## Ru2WZn [P4/mmm]
PET-OMat-S (machine-learned potential) results
lowest optical phonon at the zone centre (negative if imaginary): 90.60 cm⁻¹

## Pt2Al3 [P-3m1], +2.4% uniaxial strain along [0001]
PBEsol results
lowest optical phonon at the zone centre (negative if imaginary): 107.9 cm⁻¹

## GeLi4S6Si [P1]
PET-OMat-S (machine-learned potential) results
lowest optical phonon at the zone centre (negative if imaginary): 84.54 cm⁻¹

## CoNi2Pd [P4/mmm]
MACE-MPA-0 (machine-learned potential) results
lowest optical phonon at the zone centre (negative if imaginary): 114.2 cm⁻¹

## La4MnN4Pd [Cmmm]
SevenNet-0 (machine-learned potential) results
lowest optical phonon at the zone centre (negative if imaginary): 19.15 cm⁻¹

## Hf4NiPd7Zn4 [P-43m]
MACE-MPA-0 (machine-learned potential) results
lowest optical phonon at the zone centre (negative if imaginary): 15.76 cm⁻¹

## VRuCu2 [P4/mmm]
PET-OMat-S (machine-learned potential) results
lowest optical phonon at the zone centre (negative if imaginary): 157.7 cm⁻¹

## Fe3Mn3Pt2 [R-3m]
PBEsol results
remark: not the ground state
lowest optical phonon at the zone centre (negative if imaginary): 86.58 cm⁻¹

## La6Bi3PTe2 [C2/m]
PET-MAD-S 1.6 (machine-learned potential) results
lowest optical phonon at the zone centre (negative if imaginary): 39.70 cm⁻¹

## GaTiZn [P63/mmc]
MACE-MPA-0 (machine-learned potential) results
lowest optical phonon at the zone centre (negative if imaginary): 43.38 cm⁻¹

## Hg2SeTe3Zn2 [P3m1]
Stillinger-Weber (force field) results
lowest optical phonon at the zone centre (negative if imaginary): 31.49 cm⁻¹

## BaSrAg2BiSb [Imm2]
SevenNet-0 (machine-learned potential) results
lowest optical phonon at the zone centre (negative if imaginary): 30.82 cm⁻¹

## Ag2CaS4Si [Pmn21]
PET-OMAD-S (machine-learned potential) results
lowest optical phonon at the zone centre (negative if imaginary): 30.88 cm⁻¹

## Cs2H5In [P4/mmm]
PET-OMAD-S (machine-learned potential) results
lowest optical phonon at the zone centre (negative if imaginary): 46.76 cm⁻¹

## TiAu2Ga [P4/mmm]
PBEsol results
lowest optical phonon at the zone centre (negative if imaginary): 54.08 cm⁻¹

## IrNi3Si5V3 [R3m]
MACE-MPA-0 (machine-learned potential) results
lowest optical phonon at the zone centre (negative if imaginary): 49.09 cm⁻¹

## La4MoSbSe2 [P2/m]
PBEsol results
lowest optical phonon at the zone centre (negative if imaginary): -93.50 cm⁻¹

## Al5Ni2RhRu2 [R-3m]
SevenNet-l3i5 (machine-learned potential) results
lowest optical phonon at the zone centre (negative if imaginary): 97.38 cm⁻¹

## lonsdaleite (carbon)
GFN1-xTB (tight binding) results
lowest optical phonon at the zone centre (negative if imaginary): 522.2 cm⁻¹

## Ce2GeRh [P21/m]
MACE-MPA-0 (machine-learned potential) results
lowest optical phonon at the zone centre (negative if imaginary): 54.39 cm⁻¹

## AgCaGe [P63/mmc]
PBEsol results
lowest optical phonon at the zone centre (negative if imaginary): -36.31 cm⁻¹

## MnO4V [Cmmm]
PET-OMat-S (machine-learned potential) results
lowest optical phonon at the zone centre (negative if imaginary): 102.0 cm⁻¹

## PbTe4Zn3 [P-43m]
PBEsol results
lowest optical phonon at the zone centre (negative if imaginary): 28.19 cm⁻¹

## Se6Sn2Te [P-31m]
MACE-MPA-0+D3(BJ) (machine-learned potential) results
lowest optical phonon at the zone centre (negative if imaginary): 49.53 cm⁻¹

## In6N4PAs [P3m1]
PET-OMAD-S (machine-learned potential) results
lowest optical phonon at the zone centre (negative if imaginary): 27.58 cm⁻¹

## LaMn3O4 [Pm-3n]
SevenNet-0 (machine-learned potential) results
lowest optical phonon at the zone centre (negative if imaginary): -82.20 cm⁻¹

## Ga12Zr [Fm-3m]
HISS results
lowest optical phonon at the zone centre (negative if imaginary): -85.57 cm⁻¹

## MoPt2S4Se2 [P-6m2]
GFN1-xTB (tight binding) results
remark: doubtful: this method may have relaxed the cell to another structure than the given one
lowest optical phonon at the zone centre (negative if imaginary): -158.8 cm⁻¹

## yttrium disulfide [C2/m]
r2SCAN+D3(BJ) results
lowest optical phonon at the zone centre (negative if imaginary): 87.94 cm⁻¹
mean electronic relative permittivity: 6.274
long-wavelength refractive index (mean over directions): 2.505

## In3Sc3Se8Sn [R-3m]
MACE-MPA-0 (machine-learned potential) results
lowest optical phonon at the zone centre (negative if imaginary): 30.28 cm⁻¹

## Br4CuSr [I4/mcm]
SevenNet-0 (machine-learned potential) results
lowest optical phonon at the zone centre (negative if imaginary): 34.27 cm⁻¹

## GaLa3Ru [Fmmm]
PET-MAD-S 1.6 (machine-learned potential) results
lowest optical phonon at the zone centre (negative if imaginary): 20.54 cm⁻¹